Simulation summary

compound & space group & system & method & remark & result & lab value \\
\hline
Mg10SeSTe8 & C222 & - & PET-OMat-S+D3(BJ) (machine-learned potential) & - & aggregate shear-wave velocity V_S 1.784 km/s; Debye temperature derived from elastic moduli 190.6 K & - \\
molybdenum mononitride (MoN) & P3m1 & Ge at the Mo position, site fraction 1/18 & HISS & - & electronic DOS in a window of about ±0.4 eV centered on the Fermi energy 0.387 states/eV per atom & - \\
SrLaAuGe & F-43m & - & HISS & - & electronic DOS in a window of about ±0.4 eV centered on the Fermi energy 0.210 states/eV per atom & - \\
Sr3GeSe4 & Pmn21 & neutral Ge vacancy, 32-atom cell, from the pure elements & TM & doubtful: it includes the strain energy of another functional's geometry & defect formation energy 1.3 eV & - \\
LaCe5CoSn2 & Amm2 & - & AM05+SOC & - & electronic DOS in a window of about ±0.4 eV centered on the Fermi energy 3.375 states/eV per atom; max. atomic spin moment m_s 0.160 μ_B; largest single-atom μ_orb (magnitude) 0.134 μ_B & - \\
CsK2At3(11-20) surface & P-3m1 & 10.4-Å-thick slab & DFT-LDA & - & CBM depth below vacuum 2.6 eV & - \\
TiRhP & P31m & neutral vacancy on the Ti sublattice, 27-atom supercell, referenced to the pure elements & PET-MAD-S 1.6 (machine-learned potential) & - & defect formation energy 2.5 eV & - \\
ScSbO3 & R3m & - & DFT (PBEsol) & - & m_h* (harmonic average over directions) 1.668 m_0 & - \\
Ti6Rh7Al16 & Fm-3m & - & DFT-LDA & - & electronic DOS in a window of about ±0.4 eV centered on the Fermi energy 0.538 states/eV per atom & - \\
TiBiSe2 & P-6m2 & - & SevenNet-l3i5 (machine-learned potential) & without LO-TO splitting & top zone-centre optical mode 309 cm⁻¹ & - \\
In8Te3Se4S & P3m1 & neutral In vacancy (site 4 of 8), 48-atom cell & rVV10 & doubtful & net magnetic moment of the simulation cell (spin only) 0.424 μ_B; max. atomic spin moment m_s 0.043 μ_B & - \\
Li2CeN2 & P-3m1 & - & DFT (PBEsol) & - & a 3.559 angstrom; cell length c 5.394 angstrom & a = 3.557, c = 5.496 Å \\
CsClF2 & C2/m & (010) surface, 12.1 Å film & DFT (PBEsol) & - & CBM depth below vacuum 2.8 eV & - \\
Ta5RhPt4 & P4/mmm & neutral Pt on the Rh site, 40-site supercell & r2SCAN meta-GGA & - & mean outward NN displacement Δr around the defect 0.017 angstrom; max. displacement of host atoms 0.028 angstrom & - \\
GeCr2VSe4S2 & P1 & - & DFT (PBEsol) & - & average bond length from S to its 4 closest atoms 2.440 angstrom & - \\
Mg2Sn5(101) surface & P4/mbm & 7.7-Å-thick slab & HSE06 hybrid DFT & - & calculated band gap 0.0 eV & - \\
InGaAl2P2Sb2 & Cm & - & DFT (PBEsol) & - & maximum phonon frequency at Γ (simulation cell) 373.3 cm⁻¹; mixing energy relative to GaAlPSb and InAlPSb in the Cm structure 21.97 meV per atom & - \\
CaSn2 & R-3m & - & DFT (PBEsol) & - & electronic DOS in a window of about ±0.4 eV centered on the Fermi energy 0.228 states/eV per atom; Hill-averaged shear modulus G_H 22.04 GPa; E_VRH 55.95 GPa; single-crystal elastic constant C11 73.12 GPa; single-crystal elastic constant C12 29.69 GPa; single-crystal elastic constant C13 27.87 GPa & - \\
Cd4S3Se & Pmn21 & - & DFT (PBEsol) & - & calculated largest energy gap near the Fermi level 0.938 eV; calculated energy gap between occupied and unoccupied states 0.938 eV & - \\
RuCu3Zn4 & P4/mmm & neutral Ru vacancy, 32-atom cell & r2SCAN meta-GGA & - & mean outward NN displacement Δr around the defect -0.039 angstrom; max. displacement of host atoms 0.068 angstrom & - \\
SrNiGa3 & I4mm & - & DFT (PBEsol) & - & electronic DOS in a window of about ±0.4 eV centered on the Fermi energy 0.510 states/eV per atom; Hill-averaged shear modulus G_H 36.35 GPa; E_VRH 93.54 GPa; single-crystal elastic constant C11 125.3 GPa; single-crystal elastic constant C12 25.70 GPa; single-crystal elastic constant C13 61.01 GPa & - \\
Ag2Cu2TiS4 & I-42m & P at the S position, site fraction 1/16 & r2SCAN+D3(BJ)-ATM & - & net magnetic moment of the simulation cell (spin only) 1 μ_B; max. atomic spin moment m_s 0.149 μ_B & - \\
HfZr5N5 & C2/m & - & HSE06 hybrid DFT & doubtful: it includes the strain energy of another functional's geometry & formation energy from the elements -1.7 eV per atom & - \\
strontium nickelate (SrNiO3) & P63mc & - & r2SCAN meta-GGA & - & formation energy from the elements -1.9 eV per atom & - \\